harmonic transition-state theory on RPBE//rev-vdW-DF2 run on splitting of Rh(PF3)4* into Rh(PF3)3* + PF3* on the mixed aluminum/rhodium-terminated RhAl(110) surface (remark: the saddle has no imaginary mode on a rigid slab) finished: base-10 logarithm of the forward reaction rate constant in s⁻¹ at 200 °C = 12.7, base-10 logarithm of the forward reaction rate constant in s⁻¹ at 300 °C = 12.5, base-10 logarithm of the forward reaction rate constant in s⁻¹ at 400 °C = 12.4, log10 of the reverse rate coefficient in s⁻¹ per surface site at 300 °C, for unit coverages of the reacting species = -7.8
PBEsol run on tetragonal (P42/nmc) Hf0.5Zr0.5O2 with In on 12.5% of the cation sites and compensating vacancies on 3.12% of the O sites, stress-free, one quasi-random Hf14Zr14In4O62 cell (remark: not checked against measurements; the cell is held, and may deform if free) finished: tr(ε∞)/3 = 5.31
r2SCAN+rVV10 run on vacuum-separated HfO2 (101) slab containing 8 cation planes and constructed from the tetragonal structure (space group P42/nmc), 4 O removed from each face of the 45 Å² slab cell with 2 F added for each one, indexed using cell edges of 3.6, 3.6 and 5.2 Å (remark: not checked against measurements; it may have no barrier to the lower form; only metastable) finished: cation layer 1 effective coordination number (layers numbered from the higher-vacuum-level side) = 6.9, cation layer 2 effective coordination number (layers numbered from the higher-vacuum-level side) = 6.1, cation layer 3 effective coordination number (layers numbered from the higher-vacuum-level side) = 6.6, cation layer 4 effective coordination number (layers numbered from the higher-vacuum-level side) = 6.7, cation layer 5 effective coordination number (layers numbered from the higher-vacuum-level side) = 6.7, cation layer 6 effective coordination number (layers numbered from the higher-vacuum-level side) = 6.5
ωB97M-V/C-PCM//B3LYP-D4 with no outer waters and a literature proton hydration energy run on deprotonation of [RuF(OH)3(H2O)2] to [RuF(OH)4(H2O)]⁻ and H⁺ in aqueous solution (remark: the same calculation in ωB97M-V/SMD missed its lab check) finished: negative base-10 logarithm of the acid dissociation constant at 25 °C = 6.0
rev-vdW-DF2 run on Sn-substitutional Cu in freestanding ML 1T-SnS2 (remark: such values missed their lab check) finished: acceptor ionization energy (0/-) = 1.08 eV, (0/-) charge transition level below the CBM = 0.40 eV, ε(0/-1) vs. vacuum = -5.87 eV, (-/2-) charge transition level above the VBM = 2.19 eV, (-/2-) charge transition level below the CBM = -0.71 eV, ε(-1/-2) vs. vacuum = -4.75 eV
r²SCAN run on Pnma Rh2Si(010) with one adsorbed O atom per cell, lateral cell area of 80 Å² finished: average Rh–O bond length between deposited atoms and the substrate = 2.19 Å, average Si–O bond length between deposited atoms and the substrate = 1.65 Å
PBE0-D3(BJ)//ωB97X-D3(BJ) run on dissociative (e,2e) reaction of gas-phase TiOI2 leading to neutral TiI2 and the O⁺ ion (remark: not checked against measurements) finished: thermodynamic threshold (T = 0 K) = 20.06 eV
PBEsol run on Al at the Σ9 (114)[1-10] symmetric tilt grain boundary in fcc Rh, one solute atom per 1.23 nm² (remark: only its sign in r2SCAN was checked against measurements; the fracture surfaces are metastable) finished: solute-induced change in the work of separation per solute atom in the Rice-Wang model, lowest-energy site on either fracture surface (negative = embrittling) = -0.24 eV
HSE06 run on tetragonal (P42/nmc) phase of Hf0.5Zr0.5O2 doped with Sm on 12.5% of cation sites, with 3.12% of the O sites vacant for charge compensation, fully relaxed Hf14Zr14Sm4O62 supercell, one special quasi-random structure (remark: not checked against measurements; the tetragonal cell is distorted, and is tetragonal only on average; nearer to cubic than to tetragonal) finished: tr(ε∞)/3 = 4.50
r²SCAN run on a-In–Ga–Zn–O with cation ratio In:Ga:Zn = 1:1:2, O atom (bonded to 2 In and 2 Zn; to 1 In and 2 Zn without the defect; 3.10 Å from the defect) at an O vacancy holding one H (charge +1; as H on metal; the missing O was bonded to 1 In, 1 Ga and 2 Zn; nearest metals Zn at 1.9 Å, Ga at 1.9 Å, In at 2.2 Å, Zn at 2.4 Å and In at 3.4 Å) (remark: such values missed their lab check; a learned potential made the glass) finished: ¹⁷O quadrupolar coupling constant C_Q = -2.30 MHz, asymmetry parameter η of the electric field gradient tensor = 0.53
ωB97M-V//r2SCAN+rVV10 run on amorphous Al2O3 surface bearing 7.2 OH groups per nm², reaction O-H* + Ru(EtCp)2 → O-Ru(EtCp)* + EtCpH (Ru(EtCp)2 = bis(ethylcyclopentadienyl)ruthenium) at a full inhibitor layer of acetic acid (bound by AcOH + OH* → C2H3O2* + H2O; 5.4 per nm²), less one molecule per cell,, 1.11 nm² supercell (remark: not checked against measurements; from a constrained structure, not a true saddle; one patch of a glass that a learned potential made; the reference layer relaxed to a lower form; the slab has a lower form) finished: apparent barrier (transition state vs. separated reactants) = 1.61 eV, ETS − EIS, with the adsorbed state as initial state (IS) = 2.58 eV, transition-state destabilization by the inhibitor (positive if raised), inhibited minus uninhibited surface at their respective best sites = 0.58 eV
r2SCAN+rVV10 run on clean NiSi(010) surface (indexed in Pnma with b as the shortest axis), C atom (bonded to 3 H and N; one of 3 alike) of intact adsorbed AlH3(NMe3), surface coverage 0.89 nm⁻² (remark: the thin slab distorts; the surface is metastable, as it has a lower form; at best metastable, as a reacted form is lower) finished: C-H bond distance = 1.09 Å, C-N bond distance = 1.48 Å, height above the topmost non-hydrogen atom of the adsorbate-free surface = 3.9 Å
scalar-relativistic Hartree-Fock run on beryllium–calcium neutral-atom pair in isolation, b = 0 trajectory on the lowest electronic state found, as a function of relative translational energy (remark: not checked against measurements) finished: minimum interatomic separation R_min in a collision at 1000 eV = 0.2802 Å, minimum interatomic separation R_min in a collision at 3000 eV = 0.1561 Å
r2SCAN+rVV10 run on amorphous Si3N4 with 4.3 NH2 and 4.3 NH per nm², carrying the product of RuO4 → RuO4* (with new covalent bonds), reaction RuO2(μ-O)2* + H2 → RuHO(OH)(μ-O)2*, 1.16 nm² supercell (remark: not checked against measurements; its edge-sharing tetrahedra may be unusually reactive; one patch of a glass that a learned potential made; the precursor's own reaction is doubtful; the slab has a lower form) finished: ΔEr for forming the adsorbed products from the non-interacting reactants, with the surface annealed = -0.21 eV
r²SCAN run on C3≡Si• dangling bond near the Al2O3/4H-SiC(0001) interface, 0.9 Å into the 4H-SiC from interface 1, the Si face, (0001), of 4H-SiC against Al2O3, Fermi level at the VBM of 4H-SiC, against H2 molecules (remark: one site in one model; not checked against measurements) finished: formation energy in charge state +1, referenced to the H-passivated site = 0.29 eV, formation energy in charge state 0, referenced to the H-passivated site = 1.43 eV, formation energy in charge state -1, referenced to the H-passivated site = 3.56 eV
ωB97M-V//r2SCAN+rVV10 run on MoCl5 adsorbed on bare monoclinic ZrO2(-111), coverage 0.75 per nm², intact (remark: not checked against measurements; at best metastable, as a reacted form is lower in r2SCAN+rVV10) finished: adsorption energy E_ads (negative = exothermic) = -3.81 eV